First-principles data

| formula | symmetry | method | bulk modulus K [GPa] |
|---|---|---|---|
| BaCuCoAs2 | F222 | SevenNet-l3i5 (machine-learned potential) | 58 |
| TaW4 | Fmmm, no. 69 | EAM (force field) | 283 |
| In4PN3 | P-43m, no. 215 | PET-OMAD-S (machine-learned potential) | 107 |
| TiNbSi2 | P4/mmm, no. 123 | PET-MAD-S 1.6 (machine-learned potential) | 129 |